Simulation summary

According to PBEsol at r2SCAN's lattice, N on O's site next to interstitial H in monoclinic HfO2 (P21/c) (charge 0, at a 3-fold site of O, C1 symmetry, local vibrational mode: the highest of 2, mainly a stretch of N-H) has a harmonic vibrational frequency of 3247 cm⁻¹. At the r²SCAN level, the (Te_Si + B_Si) complex in diamond cubic silicon (charge 0, Cs but nearly C3v symmetry, local vibrational mode: the highest of 2) (remark: a nearby empty level may soften the modes too much) shows a harmonic vibrational frequency of 651 cm⁻¹, a vibrational wavenumber in the harmonic approximation using a cell with 64 sites and a single k point of 660 cm⁻¹ and an ω_harm (defect B: ¹¹B → ¹⁰B) of 676 cm⁻¹. At the r2SCAN+rVV10 level, the band of the antisymmetric deformation of CH3 bonded to O (mixed with the antisymmetric deformation of CH3 bonded to C; 2 modes per cell) at the reacting site after the step O-H* + Hf(MeCp)2Me(OMe) → O-Hf(MeCp)2(OMe)* + CH4 on α-cristobalite SiO2(101) with a single-silanol density of 4.9 nm⁻² (simulation cell of 1.6 nm²) (remark: such values missed their lab check in r2SCAN+rVV10; the product may have lower forms) shows an intensity-weighted mean harmonic frequency of 1489 cm⁻¹ and a harmonic vibrational frequency upon H-to-D isotopic substitution of 1072 cm⁻¹. According to GGA-PBEsol, the band of the Mo-C stretch of C bonded to Mo and O (the higher in wavenumber of 2 such; one mode per cell) at the reacting site after the step Mo(CO)6 → Mo(CO)5* + CO on β-Si3N4(0001) with NH2 and NH coverages of 6.0 and 6.0 nm⁻² (simulation cell of 1.5 nm²) (remark: such values missed their lab check in r2SCAN+rVV10; the product may have lower forms) has a harmonic frequency of 485 cm⁻¹. According to r²SCAN, the (H_i + P_Si) complex in 4H-silicon carbide (4H polytype, charge 0, Cs symmetry, local vibrational mode: the 3rd highest of 5) has a harmonic vibrational frequency of 1385 cm⁻¹ and a harmonic LVM frequency ω after D-for-H substitution at the defect of 1021 cm⁻¹. At the PBEsol at r2SCAN's lattice level, C on O's site next to interstitial H in alpha-Al2O3 (R-3c) (charge 0, C1 symmetry, local vibrational mode: the highest of 2, mainly a stretch of C-H) shows a harmonic vibrational frequency of 3018 cm⁻¹.